Computed values

Within r²SCAN, Sr2(CN2)Cl2 [C2/m] is found to have a distance to the next valence band of 0.00 eV.

Within r2SCAN+SOC, Rb2U3O8(IO3)4 [#2] is found to have a valence spin splitting of 0.00 meV, a valence spin splitting coefficient α of 0.00 eV Å, a conduction spin splitting of 0.00 meV and a conduction spin splitting coefficient α of 0.00 eV Å.

SrCa2MgNi [#123] was studied in r²SCAN, where its mean Bader charge (Sr) equals 0.95 e, its mean Bader charge (Ca) equals 1.09 e, its mean Bader charge (Mg) equals 0.68 e and its mean Bader charge (Ni) equals -3.48 e.

Pb2(HF2)(PF6)F2 [P-1] was studied in r2SCAN+rVV10, where its hole mass (at 7° from [110]) equals 2.4 m_e, its hole mass (at 15° from [1−10]) equals 3.4 m_e and its hole mass (at 8° from c) equals 9.6 m_e.